{"formula": "Sm2HfN3", "sg": "Immm", "xc": "r²SCAN", "heat of formation [eV/atom]": -1.57}
{"formula": "GeTe3", "sg": "Pmm2", "xc": "r²SCAN+rVV10", "heat of formation [eV/atom]": 0.06}
{"formula": "monoclinic Al9O12(AsO4)", "sg": "P21, monoclinic", "xc": "r²SCAN", "heat of formation [eV/atom]": -3.02}
{"formula": "orthorhombic Rb2TiO3", "sg": "Cmce, orthorhombic", "xc": "r²SCAN", "heat of formation [eV/atom]": -2.62}
{"formula": "tetragonal MgSnN2", "sg": "P-4m2, tetragonal", "xc": "r²SCAN+rVV10", "heat of formation [eV/atom]": -0.53}
{"formula": "monoclinic CsBa3I6", "sg": "P21/m, monoclinic", "xc": "r²SCAN+rVV10", "heat of formation [eV/atom]": -1.90}
{"formula": "anorpiment (As2S3)", "sg": "P-1, triclinic", "xc": "r²SCAN+rVV10", "heat of formation [eV/atom]": -0.17, "observed": "As2S3 (orpiment, P21/c): formation enthalpy = -96.2 kJ/mol (298.15 K)"}
{"formula": "BiSbSiO6", "sg": "P312", "xc": "r²SCAN", "heat of formation [eV/atom]": -1.94}
{"formula": "monoclinic NiPd", "sg": "C2/m, monoclinic", "xc": "r²SCAN", "heat of formation [eV/atom]": 0.04}
{"formula": "hexagonal Zn3RuI8", "sg": "P63mc, hexagonal", "xc": "HSE06+D3", "heat of formation [eV/atom]": -0.53}
{"formula": "orthorhombic AgHgVO4", "sg": "Imma, orthorhombic", "xc": "r²SCAN", "heat of formation [eV/atom]": -1.41}
{"formula": "orthorhombic Cs12Ag5BiCuTa5Te24", "sg": "F222, orthorhombic", "xc": "r²SCAN", "heat of formation [eV/atom]": -0.78}
{"formula": "orthorhombic LaLuO3", "sg": "Pnma, orthorhombic", "xc": "r²SCAN", "heat of formation [eV/atom]": -3.78}
{"formula": "tetragonal Mg2Ni3Al2", "sg": "I4/mmm, tetragonal", "xc": "r²SCAN", "heat of formation [eV/atom]": -0.44}
{"formula": "tetragonal Cs2HfI4Br2", "sg": "P42/mnm, tetragonal", "xc": "r²SCAN+rVV10", "heat of formation [eV/atom]": -1.61}
{"formula": "cubic MgHg3Se4", "sg": "P-43m, cubic", "xc": "r²SCAN+rVV10", "heat of formation [eV/atom]": -0.52}
{"formula": "NaCuZnSiS4", "sg": "I-4", "xc": "r²SCAN", "heat of formation [eV/atom]": -0.88}
{"formula": "orthorhombic Mn2CrMo2O12", "sg": "Pbcn, orthorhombic", "xc": "r²SCAN", "heat of formation [eV/atom]": -1.99}
{"formula": "Nb4InBi", "sg": "I4mm", "xc": "r²SCAN+rVV10", "heat of formation [eV/atom]": 0.01}
{"formula": "tetragonal MgNi2O4", "sg": "I41/amd, tetragonal", "xc": "HSE", "heat of formation [eV/atom]": -1.59}
{"formula": "orthorhombic ScNiAs", "sg": "Pnma, orthorhombic", "xc": "r²SCANh", "heat of formation [eV/atom]": -1.13}
{"formula": "La3Al5SiO14", "sg": "P3", "xc": "r²SCAN", "heat of formation [eV/atom]": -3.46}
{"formula": "monoclinic LaCu16Zn7AlGe7S32", "sg": "Cm, monoclinic", "xc": "B3LYP", "heat of formation [eV/atom]": -0.67}
{"formula": "trigonal Pb8Tb18MgI18", "sg": "P-3m1, trigonal", "xc": "r²SCAN+rVV10", "heat of formation [eV/atom]": -1.19}